Simulation summary

[r2SCAN+rVV10] α-cristobalite SiO2(101) with 4.9 OCH3 per nm² and adsorbed O3, coverage 0.61 per nm², reacted: split into CH2O (with CH2 from the surface, unbound) and O2 (unbound), 1 O-O bond opened (remark: not checked against measurements; other products may be lower): reactive adsorption energy relative to the gas-phase molecule (negative = exothermic) = -3.53 eV
[r²SCAN] amorphous In-Ga-Zn oxide (In:Ga:Zn = 3:1:1), O atom (bonded to 4 In; 2.93 Å from the defect) at interstitial H (charge -1; as H on metal; nearest metals Zn at 1.9 Å, In at 1.9 Å, In at 2.1 Å, In at 3.1 Å and In at 3.2 Å) (remark: such values missed their lab check; a learned potential made the glass; usually not the lowest form at this charge; includes a lasting rearrangement of the glass): ¹⁷O quadrupole coupling C_Q (eQV_zz/h) = 2.34 MHz, η_Q = 0.53
[one-shot HSE06 on r2SCAN+rVV10 orbitals and geometries] free-standing (-111) slab of monoclinic (P21/c) Hf0.5Zr0.5O2 with 6 cation layers, alternating Hf and Zr planes, bare slab, 2 Sm replacing Hf plus 1 O vacancy per 44 Å² in-plane cell, dopants one cation layer below the surface (remark: not checked against measurements; includes a move of the O vacancy to the surface): solution energy of Sm taking up bixbyite Sm2O3 and giving off monoclinic HfO2 = 0.288 eV per Sm
[harmonic transition-state theory on r2SCAN+rVV10//rev-vdW-DF2] MoH2Cp2* → MoH2(Cp)* + (Cp)* on Mo(110) precovered with 11.4 H per nm², A = 1.75 nm² (remark: the same calculation in rev-vdW-DF2 missed its lab check on clean surfaces' barriers; an adsorbate's ring lies on the surface, and has nearly left its metal; an adsorbed state may be short-lived; may be too fast, as any rise to the separated fragments isn't counted): log10 of the rate constant of the forward reaction in s⁻¹ at 200 °C = 10.1, log10 of the rate constant of the forward reaction in s⁻¹ at 300 °C = 10.5, log10 of the rate constant of the forward reaction in s⁻¹ at 400 °C = 10.8